Calculated properties

Ru(CH3NC(CH3)NCH2) adsorbed on Ru(10-11) by rev-vdW-DF2 (remark: this method missed its lab check) -> ΔE_form (ref. Ru(s), CH₄(g), NH₃(g), H₂(g)) 3.50 eV
gas-phase dissociation InCl(NMe2) → In(NMe2) + Cl by PBE0-D3(BJ)//ωB97X-D3(BJ) (remark: not checked against measurements) -> bond dissociation energy D_0 2.53 eV
V_O+H complex in a-InZnO with In:Zn = 1:1, charge: +1, H–Zn bonds: 1.75 Å, 1.82 Å, 2.17 Å, H to nearest O: 2.74 Å by r2SCAN (remark: a learned potential made the glass; this method's wavenumbers just missed their lab check) -> frequency of the highest harmonic H mode 1119 cm^-1, QTAIM charge of H -0.47 e
NH2 adsorbed on Ge(100)-(2×1), with one OH and one H on each dimer, and every OH on the same side of the row, coverage 0.78 per nm², intact by rev-vdW-DF2//r2SCAN+rVV10 (remark: not checked against measurements; at best metastable, as a reacted form is lower in r2SCAN+rVV10; a bond of the surface opens) -> adsorption energy E_ads (negative = exothermic) -1.76 eV
clean NiAl(110), surface Al atom (bonded to 6 Ni and 4 Al, and to Ni of the adsorbate; level with the adsorbate-free surface's top heavy atom) beside reacted Ni(CO)4 (split into C3NiO3 (on Al and Ni) and CO (on Ni)), adsorption density 1.08 nm⁻² by r2SCAN ΔSCF on r2SCAN+rVV10 geometries (remark: its lab check passed, but had no case like this; other products may be lower) -> Al 2p3/2 chemical shift referenced to the substrate's own Al 2p3/2 line -0.01 eV, initial-state term of ΔEB(Al 2p3/2) relative to the substrate line 0.26 eV, screening component of the substrate-referenced aluminum 2p3/2 binding-energy shift -0.27 eV
HfAl₂O₅ glass, reaction Al-O + NH3 → Al-NH2 + H-O of one molecule with one Al-O bond, one representative site: d(Al–O) = 1.79 Å, attacked Al neighbors 4 O, leaving O neighbors 1 Al + 2 Hf, ∠Al–O–X = 120°, 128° from this bond by PBE0-D3(BJ) on r2SCAN+rVV10 geometries (remark: barely checked against measurements; a learned potential made the glass; other bonds change too; probably about 0.2 eV too low, to judge by coupled cluster on molecules; the search is unsure in glasses with a metal; includes the molecule's move from another atom, where it may react more easily; the attacked bond doesn't fully break; a higher saddle may lie on the way) -> energy barrier relative to the most stable pre-reaction complex at the bond 2.52 eV
TiSi2 (space group Cmcm), antisite disorder, long-range order parameter 0.75, where 1 is ordered and 0 random by PBEsol -> typical Ti–Ti NN distance 2.86 angstrom, typical separation of Ti from its nearest Si neighbour 2.54 angstrom, typical Si–Si NN distance 2.45 angstrom
W (tungsten) (space group Im3̄m, #229), slip by [001] on (100) by RPBE on r2SCAN geometries (remark: not checked against measurements) -> unstable SFE with out-of-plane relaxation only 3578 mJ/m²